Calculated properties

At the HSE06 on r²SCAN+rVV10 geometries level, a T-phase (P42/nmc) Hf$_{0.5}$Zr$_{0.5}$O$_{2}$ (001) film with 6 layers of metal ions and vacuum on both sides (indexed using lattice parameters 3.6, 3.6 and 5.2 Å, alternating planes of hafnium and zirconium, uptake of 4 H$_{2}$O per 26 Å² cell on each face) (remark: not checked against measurements; it may have no barrier to the lower form; some molecules are loosely bound and turn easily; sensitive to the arrangement of H; only metastable) shows an absolute vacuum-level difference between the two surfaces of 0.08 eV.
At the r²SCAN+rVV10 level, a free-standing (100) film of 6 cation layers cut from α-PbO2-type (Pbcn) GeO2 (indexed on a 4.3 × 5.3 × 4.8 Å cell, with 3 H2O taken up on each face per 25 Å² cell) (remark: not checked against measurements; some molecules are loosely bound and turn easily; sensitive to the arrangement of H) shows an absolute vacuum-level difference between the two surfaces of 0.09 eV and a ΔIP vs. bare film (bulk VBM reference, mean of both surfaces) of -1.95 eV.
According to LDA on r²SCAN+rVV10 geometries, a free-standing (101) film of 8 cation layers cut from monoclinic (P21/c) ZrO2 (with 2 H2O taken up on each face per 42 Å² cell) (remark: not checked against measurements; sensitive to the arrangement of H) has an absolute vacuum-level difference between the two surfaces of 0.00 eV.